Calculated properties

| Compound | Functional | Remark | E_m of the substitutional Cr–Ru vacancy pair along [1-210] [eV] | E_m of the substitutional Cr–Ru vacancy pair along [10-1-1] [eV] | Migration energy of the Cr interstitial or interstitialcy along [1-210] [eV] |
|---|---|---|---|---|---|
| diffusion of Cr along the (10-12)[1-210] symmetric tilt GB in hcp Ru | r²SCAN | this method missed its lab check | 2.38 | 2.55 | 0.62 |